tetragonal Hf4Se in I-42d, #122 was studied in r2SCAN, where its average volume of hafnium atoms by Bader partitioning equals 20.6 Å3 and its average volume of selenium atoms by Bader partitioning equals 23.3 Å3.